DFT results

otherwise clean Si(001)-2×1 under +1.5% in-plane strain, reaction SiH2Cl* → SiH2* + Cl* (decomposition of an adsorbed fragment; the group's Cl moves to a surface Si atom that is three or more bonds from its site, and its Si atom bonds to a surface Si atom that is two bonds from its site) at the two atoms of one dimer (Si-SiH2Cl and Si-Cl), 2.44 nm² surface cell by r2SCAN+rVV10 (remark: a bare dimer is flat rather than buckled in some state; on this stretched face a flat dimer may be lower; the path was followed in a higher electronic state) -> ΔZPE of reaction 0.00 eV